Q: What does HSE06 give for V_O–2F complex near the interface of a-Al2O3 on a-InGaZn4O7 (at a depth of 0.2 Å in amorphous Al2O3 from interface 1) (remark: one site in one model; the glass itself may hold the carrier; this method missed its lab check)?
A: The ε(+2/0) − E_VBM, a-InGaZn4O7 is 0.68 eV.